First-principles data

PBEsol run on stishovite (silicon dioxide) (space group P4₂/mnm), ε_[100] = +3%, uniaxial finished: c-axis length = 2.670 Å, theoretical density = 4.171 g cm⁻³, mean nearest-neighbour (NN) spacing = 1.766 Å, shortest O–neighbor distance in the first coordination shell = 1.766 Å, longest O bond length in the first coordination shell = 1.839 Å, average transverse strain = -0.808 %; vs measured: unstrained SiO2 (stishovite, P42/mnm): a = 4.18, c = 2.65 Å (298 K), density 4.288 g/cm³
MACE-MPA-0 (machine-learned potential) run on trigonal Mg₃Si₂GeAs₆ (space group P31m) finished: bulk elastic modulus = 43 GPa
MACE-MPA-0 (machine-learned potential) run on rhombohedral ordered Mg₀.₇₅Zn₀.₂₅O (space group R3̄m) finished: bulk elastic modulus = 154 GPa
PBE run on KFe2Se3 (space group Cmcm) finished: average volume per atom = 25.3 Å^3/atom